{"compound": "polar Pca2₁ phase of Hf₀.₂₅Zr₀.₇₅O₂ with 6.25 cat.% Mg and compensating vacancies on 3.12% of O sites", "system": "fully relaxed (zero stress), one Zr₂₃Hf₇Mg₂O₆₂ SQS realization, single ferroelectric domain, Voigt axes 1 ∥ long lattice vector and 3 ∥ P counted from fluorite", "method": "r²SCAN+rVV10", "remark": "not checked against measurements", "piezoelectric strain constant d33 [pm/V]": -1.0, "piezoelectric strain constant d31 [pm/V]": -0.1, "piezoelectric strain constant d32 [pm/V]": -2.8, "piezoelectric strain constant d15 [pm/V]": 0.3, "piezoelectric strain constant d24 [pm/V]": 10.0, "substrate-clamped piezoelectric response d33,f along c [pm/V]": -1.96}
{"compound": "wurtzite GaN co-doped with Li (16.7% of cation sites) and Ta (16.7% of cation sites)", "system": "stress-free, Ga₃₂Li₈Ta₈N₄₈ SQS supercell, one configuration, monodomain", "method": "r²SCAN+rVV10", "remark": "this method missed its lab check; functionals disagree widely", "piezoelectric strain constant d33 [pm/V]": 8.9, "substrate-clamped piezoelectric response d33,f along c [pm/V]": 6.05}
{"compound": "polar orthorhombic Hf₀.₅Zr₀.₅O₂ (space group Pca2_1) with 6.25% of the cations replaced by Ca and 12.5% by Ta", "system": "fully relaxed (zero stress), one Hf₁₃Zr₁₃Ta₄Ca₂O₆₄ SQS realization, single ferroelectric domain, Voigt axes 1 ∥ long lattice vector and 3 ∥ P counted from fluorite", "method": "r²SCAN+rVV10", "remark": "not checked against measurements", "piezoelectric strain constant d33 [pm/V]": -2.9, "piezoelectric strain constant d31 [pm/V]": -3.2, "piezoelectric strain constant d32 [pm/V]": -2.3, "piezoelectric strain constant d15 [pm/V]": -2.1, "piezoelectric strain constant d24 [pm/V]": 8.7, "substrate-clamped piezoelectric response d33,f along c [pm/V]": -4.61}
{"compound": "polar orthorhombic (Pca21) HfO2 with Na on 6.25% of the cation sites and compensating vacancies on 4.69% of the O sites", "system": "stress-free, one quasi-random Hf30Na2O61 cell, single domain, axis 1 the long one and 3 along the polarization as counted from fluorite", "method": "LDA", "remark": "not checked against measurements; the polar phase is strongly distorted; functionals disagree widely", "piezoelectric strain constant d33 [pm/V]": 1.2, "substrate-clamped piezoelectric response d33,f along c [pm/V]": 2.09}
{"compound": "ZrO₂ (orthorhombic, Pca21, polar) with 1.56% of the anions replaced by N and 1.56% by H", "system": "no applied stress, Zr₃₂O₆₂NH model cell, single-domain crystal, axis convention: 1 the longest axis, 3 parallel to P on the fluorite-referenced branch", "method": "r²SCAN+rVV10", "remark": "not checked against measurements", "piezoelectric strain constant d33 [pm/V]": -2.1, "piezoelectric strain constant d31 [pm/V]": -2.2, "piezoelectric strain constant d32 [pm/V]": -3.2, "piezoelectric strain constant d15 [pm/V]": -2.7, "piezoelectric strain constant d24 [pm/V]": 8.0, "substrate-clamped piezoelectric response d33,f along c [pm/V]": -3.81}